First-principles data

According to PET-MAD-S 1.6 (machine-learned potential), Au2GeSe3 (space group Imm2) (remark: without LO-TO splitting) has a highest Γ-point phonon frequency of 265 1/cm.

At the DFT-r2SCAN level, tetragonal La2PdZnAs2O2 (space group P-4m2, tetragonal) (remark: without LO-TO splitting) shows a highest Γ-point phonon frequency of 419 1/cm.

At the rVV10 level, trigonal HfSnSe2Te2 (space group P3m1, trigonal) (remark: without LO-TO splitting) shows a highest Γ-point phonon frequency of 201 1/cm.

According to DFT-PBEsol, MgCdHg2S4 (space group Cm) (remark: without LO-TO splitting) has a highest Γ-point phonon frequency of 333 1/cm.